Computed values

BEEF-vdW predicts that a neutral Li monovacancy (V(Li)) in Rb₂LiAlH₆ in P3̄m1 (60-atom cell) has a net spin moment of the cell of 0.984 μB and a largest spin moment on one atom of 0.033 μB.
WC predicts that a neutral Ca self-interstitial (Caᵢ) in Cs₂CaH₄ in I4/mmm (35-atom cell) has a net spin moment of the cell of 0.000 μB and a largest spin moment on one atom of 0.000 μB.
DFT (PBEsol) predicts that a neutral F monovacancy (V(F)) in NaSrCuF₆ in P312 (27-atom cell) has a net spin moment of the cell of 5 μB and a largest spin moment on one atom of 1.114 μB.
r2SCAN+rVV10 predicts that substitutional Mn on the Cr site (Mn(Cr)) in Na₃CrH₆ in R3̄ (1 in 7) has a net spin moment of the cell of 20 μB and a largest spin moment on one atom of 2.278 μB.
mBEEF predicts that a neutral Lu monovacancy (V(Lu)) in LuScB₂O₆ in R3̄ (40-atom cell) has a net spin moment of the cell of 3 μB and a largest spin moment on one atom of 0.324 μB.
r2SCAN+rVV10 predicts that substitutional Ge on the As site (Ge(As)) (site 3 of 4) in InAl₄PAs₄ in R3m (1 in 16) (remark: doubtful: the moment doesn't fit the electron count, so bands are partly filled on this k-mesh) has a net spin moment of the cell of 0.541 μB and a largest spin moment on one atom of 0.088 μB.
optB88-vdW predicts that substitutional Lu on the Mo site (Lu(Mo)) in MoO₃-II (1 in 8) has a net spin moment of the cell of 3 μB and a largest spin moment on one atom of 1.395 μB.
r2SCAN+D4 predicts that substitutional Al on the Ga site (Al(Ga)) (4-fold site) in inverse spinel CuGa₂O₄ in Imma (1 in 8) has a net spin moment of the cell of 4 μB and a largest spin moment on one atom of 0.697 μB.
DFT (PBEsol) gives a neutral Sc vacancy (site 4 of 4) in YSc4AlN6 in Cm (24-atom cell) (remark: doubtful: the moment doesn't fit the electron count, so bands are partly filled on this k-mesh) a net spin moment of the cell of 1.555 μB and a largest spin moment on one atom of 0.284 μB.
TASK gives neutral antisite As on the Al sublattice (As(Al)) (site 4 of 7) in Al₇P₆As in R3m (56-atom cell) a net spin moment of the cell of 0.000 μB and a largest spin moment on one atom of 0.001 μB.
DFT (r2SCAN) gives substitutional Si on the Co site (Si(Co)) in L10 CoPt (1 in 16) (remark: doubtful) a net spin moment of the cell of 36.97 μB.
DFT (r2SCAN) predicts that substitutional Cu on the Ni site (Cu(Ni)) in Ba₃NiO₄ in R3̄c (1 in 4) has a net spin moment of the cell of 7 μB and a largest spin moment on one atom of 1.401 μB.